Cu [Fm-3m], solute Ga on the (100) surface, unreconstructed, with the step along [011], on the vicinal (9 -1 1) surface with terraces 11.4 Å wide, one Ga per 7.6 Å of step, with Ga in place of a top-layer Cu atom at the step's foot / DFT (PBEsol) (remark: converged only to about 0.04 eV) / change in work function (Φ − Φ_clean) 0.00 eV